Computed values

With PET-MAD (a learned potential, unrelaxed), we obtain for B for Si in the film (site 5, with 8 Ti and 1 Si as neighbours) at a contact of amorphous Ti0.50Si0.50 on Si, sample 3 a ΔE_seg (bulk reference) of -0.181 eV.